Computed values

polar orthorhombic (Pca21) Hf0.5Zr0.5O2 with La on 6.25% of the cation sites and compensating vacancies on 1.56% of the O sites, uniform switching through the tetragonal structure, (111) film, ε_biax = -1%, one quasirandom Hf15Zr15La2O63 cell
functional: HSE06 on r2SCAN+rVV10 geometries
remark: not checked against measurements; the tetragonal structure is distorted
switching barrier: 60.2 meV per formula unit

zinc-blende SiGe [F-43m, no. 216], F_i, an ordered alloy, charge 0, spin 1/2, about Cs symmetry, nucleus: Ge with 4 Si at 2.38 to 2.41 Å, 3.27 Å from the atom with the most spin, mean of 2 alike
functional: PBEsol on HSE06 geometries
remark: this charge is never the stable one; the isotropic part lacks core polarization
isotropic ⁷³Ge hyperfine coupling a: -13.8 MHz
axial ⁷³Ge hyperfine coupling b (A∥ = a + 2b): 0.07 MHz

non-crystalline In–Ga–Zn oxide with [In]:[Ga]:[Zn] = 2:1:2, O atom (of a hydroxyl; neighbours Ga at 2.04 Å (which has 5 O), Ga at 2.07 Å (5 O), Zn at 2.13 Å (5 O); H at 0.974 Å; 0.97 Å from the defect) at interstitial H (charge +1; as a hydroxyl; nearest metals Ga at 2.3 Å, Zn at 2.4 Å, Ga at 2.5 Å, Ga at 2.9 Å and In at 3.3 Å)
functional: LAK with a full core hole on r2SCAN geometries
remark: such values missed their lab check; a learned potential made the glass; includes a lasting rearrangement of the glass
shift of the onset of the O K-edge absorption (relative to the same atom without the defect): 1.87 eV
shift of the centroid of the O K-edge absorption (relative to the same atom without the defect): 1.15 eV

orthorhombic titanium disilicide [Fddd, no. 70], one B atom captured by the Ti monovacancy, 4 Si and 2 Ti around the boron atom
functional: r2SCAN+rVV10 on rescaled r2SCAN geometries
remark: not checked against measurements
binding energy of interstitial B to the vacancy (positive if they attract, without zero-point energy): 0.33 eV
binding energy of interstitial B to the vacancy (positive if they attract, with zero-point energy from r2SCAN): 0.32 eV

Si/Ti-terminated Ti5Si3(0001) with an adlayer of F atoms, lateral cell area: 1.44 nm²
functional: optB88-vdW//rev-vdW-DF2
remark: not checked against measurements; the program warned about an electronic state
mean formation energy per adsorbate (0.7 per nm², against F2(g)): -5.35 eV
mean formation energy per adsorbate (2.1 per nm², against F2(g)): -5.34 eV

monoclinic Al9Co2 [P21/c, no. 14]
functional: RPBE//rev-vdW-DF2
formation energy: -0.31 eV/atom
expt.: formation enthalpy -330 kJ/mol

one H2 molecule on free-standing pristine monolayer 1H-TaS2
functional: RPBE-D3(0) on rev-vdW-DF2 geometries
remark: r2SCAN+rVV10 missed its lab check on the few such cases measured; one such state, which may not be the lowest
energy relative to the free gas (dissociated and chemisorbed): -0.87 eV

bare ruthenium(0001), reaction Ru(EtCp)2 → Ru(EtCp)* + EtCp* (Ru(EtCp)2 = bis(ethylcyclopentadienyl)ruthenium), slab cell with a surface area of 1.01 nm²
functional: rev-vdW-DF2//r2SCAN+rVV10
remark: not checked against measurements
reaction energy (from the separated reactants to the adsorbed products): -3.41 eV

β-Si3N4(0001) with 6.0 OH and 6.0 NH per nm², carrying the product of Mo(CO)6 → Mo(CO)5* + CO, reaction Mo(CO)5* + H2 → Mo(CO)5(H2) (which leaves the surface), 1.50 nm² periodic slab, gas held at 10 Pa
functional: transition-state theory on optB88-vdW//r2SCAN+rVV10
remark: not checked against measurements; the saddle may be that of another motion; the slab has a lower form
log10 of the net rate per site in s⁻¹, ignoring competing reactions (150 °C): -2.7
log10 of the net rate per site in s⁻¹, ignoring competing reactions (250 °C): -1.3
log10 of the net rate per site in s⁻¹, ignoring competing reactions (350 °C): -0.3
log10 of the net rate per site in s⁻¹, ignoring competing reactions (450 °C): 0.4

amorphous InGaZnO4 of low density (4.75 g/cm³), O atom (bonded to 1 In and 2 Zn; 3.49 Å from the defect) at interstitial H (charge -1; as a hydroxyl; nearest metals Ga at 2.4 Å, In at 2.5 Å, In at 2.6 Å, In at 2.8 Å and Ga at 3.0 Å)
functional: LAK on r2SCAN geometries
remark: such values missed their lab check; a learned potential made the glass; it may ionize in a larger cell; metals trap two of the electrons, and in HSE06 such forms are almost never as stable as charge +1
quadrupole coupling C_Q of ¹⁷O: 5.29 MHz

amorphous HfO2 with 6.7 OH per nm², C atom (bonded to 3 H and Al; C-Al 1.99 Å) of intact adsorbed AlMe3, coverage 0.84 per nm²
functional: PBEsol ΔSCF on r2SCAN+rVV10 geometries
remark: its lab check passed, but had no case like this; one small patch, and a learned potential made the glass; a bond of the surface opens
core-level C 1s binding energy (from the vacuum level of the adsorbate-free surface, calibrated to one measured line): 288.04 eV

isolated Cl⁰–Te⁰ atom pair, lowest-energy electronic solution found, classical scattering integral over the repulsive part of the pair potential, energy as ECM
functional: scalar-relativistic Hartree-Fock
remark: not checked against measurements
momentum-transfer cross section (at 100 eV): 4.68 Å²
momentum-transfer cross section (at 300 eV): 2.76 Å²
momentum-transfer cross section (at 1000 eV): 1.39 Å²
momentum-transfer cross section (at 3000 eV): 0.670 Å²

isolated slab with 6 metal-atom layers built from bulk P42/nmc Hf0.5Zr0.5O2 in the (101) orientation, indexed on a 3.6 × 3.6 × 5.2 Å cell, Hf and Zr in alternate planes, bare, doped with 2 Gd for Hf and 1 O vacancy per 45 Å² cell, dopants in the second cation layer
functional: LDA on r2SCAN+rVV10 geometries
remark: not checked against measurements
solution energy (taking up bixbyite Gd2O3 and giving off monoclinic HfO2): -0.791 eV per Gd
change on doping in the vacuum-level step (face near the dopants minus far face): -1.07 eV

gaseous Si(NH2)4, name: tetraaminosilane
functional: binary-encounter-Bethe (BEB) theory on Hartree-Fock orbitals with an ωB97M-V threshold
remark: not checked against measurements
total electron-impact ionization cross section at 70 eV: 13.3 Å²
total electron-impact ionization cross section at 100 eV: 13.1 Å²
total electron-impact ionization cross section at 200 eV: 10.5 Å²
total electron-impact ionization cross section at 500 eV: 6.20 Å²
total electron-impact ionization cross section at 1000 eV: 3.77 Å²

OH-terminated amorphous SiO2 (4.1 OH nm⁻²), (1-ethyl-1,4-cyclohexadiene)(ethylbenzene)ruthenium adsorbed on a full inhibitor layer of (dimethylamino)trimethylsilane (bound by SiMe3(NMe2) + H* → SiC3H9* + C2H7N; 2.8 per nm²), slab cell with a surface area of 1.45 nm²
functional: transition-state theory on optB88-vdW//r2SCAN+rVV10
remark: not checked against measurements; crowded by its periodic images; one patch of a glass that a learned potential made; the slab has a lower form; with estimated vibrations
log10 of the rate constant of molecular desorption in s⁻¹ (150 °C): 9.5
log10 of the rate constant of molecular desorption in s⁻¹ (250 °C): 11.4
log10 of the rate constant of molecular desorption in s⁻¹ (350 °C): 12.6

the gas-phase dissociative ionization e⁻ + NbFCl3 → NbCl3⁺ + F + 2 e⁻
functional: CCSD(T)//ωB97X-D3(BJ)
remark: not checked against measurements
thermochemical threshold energy at 0 K: 13.56 eV

gas-phase reaction Ni(PMe3)4 → Ni(PMe3)3 + PMe3
functional: ωB97M-V//PBE0-D3(BJ)
remark: this method missed its lab check
bond dissociation enthalpy at 298 K: 137.7 kJ/mol
Gibbs energy of reaction at 298 K and 1 bar: 69 kJ/mol
Gibbs energy of reaction at 500 K and 1 bar: 21 kJ/mol
Gibbs energy of reaction at 700 K and 1 bar: -25 kJ/mol

lone Cu adatom on a double pseudomorphic Ru layer supported on Cu(111)
functional: transition-state theory on RPBE
remark: not checked against measurements; the adatom is partly embedded, or the surface buckles under it; probably depends on the cell's size; the added element's arrangement is assumed; the prefactor is assumed, and may be tenfold off
rate per path of hopping in the easiest direction (25 °C): 0.019 s⁻¹
rate per path of hopping in the easiest direction (100 °C): 19 s⁻¹
rate per path of hopping in the easiest direction (250 °C): 58000 s⁻¹
rate per path of hopping in the easiest direction (400 °C): 5.2e+06 s⁻¹

hexagonal lanthana [P-3m1, no. 164], Si_La, in the q = -1 charge state
functional: DFT-r2SCAN
remark: such values missed their lab check
initial-state O 1s binding-energy shift from the perfect crystal (one atom 3.9 Å from the defect's centre, the lower in value of 2 sorts there): -0.38 eV
initial-state O 1s binding-energy shift from the perfect crystal (one atom 3.9 Å from the defect's centre, the higher in value of 2 sorts there): -0.10 eV

non-crystalline In–Ga–Zn oxide with [In]:[Ga]:[Zn] = 1:3:2, O atom (of a hydroxyl; neighbours Ga at 1.89 Å (which has 5 O), Ga at 1.94 Å (5 O); H at 0.987 Å; 0.99 Å from the defect) at an O vacancy holding two H (charge +2; as one H on metal and a hydroxyl; the missing O was bonded to 1 Ga and 3 Zn; nearest metals Ga at 1.7 Å, Zn at 2.1 Å, Zn at 2.2 Å, Zn at 2.7 Å and Ga at 3.0 Å)
functional: HSE06 on r2SCAN geometries
remark: such values missed their lab check; a learned potential made the glass; includes a lasting rearrangement of the glass
quadrupole coupling C_Q of ¹⁷O: 7.89 MHz
field-gradient asymmetry η: 0.46

CHNH2(ads) on Mo(110)
functional: rev-vdW-DF2
net Bader charge on the adsorbate: -0.66 e
work function change on adsorption (one adsorbate per 1.12 nm²): -0.64 eV
highest harmonic wavenumber of the adsorbate: 3429 cm-1

Ir(111), with a quarter layer of O in fcc hollows (2×2), Al atom (in CH3AlCl; bonded to Cl and C, and to O and 2 Ir of the surface) of reacted AlMe2Cl (split into CH3AlCl (on Ir and O) and CH3 (on O)), coverage 0.98 per nm²
functional: PBEsol ΔSCF on r2SCAN+rVV10 geometries
remark: not checked against measurements; other products may be lower
core-level Al 2p3/2 binding-energy shift (relative to Al bonded to 2 C and Cl in gaseous AlMe2Cl, after adding the adsorbate-free surface's work function): -1.28 eV

P42/nmc ZrO2 containing 1.56% uncompensated V_O per O site, relaxed lattice, Zr32O63 simulation cell
functional: DFT-PBEsol
remark: not checked against measurements
mean optical permittivity: 5.83

dissociative electron capture by gaseous SnFI2 to give SnFI⁻ and atomic iodine
functional: PBE0-D3(BJ)//ωB97X-D3(BJ)
remark: not checked against measurements
thermochemical threshold energy at 0 K: -0.61 eV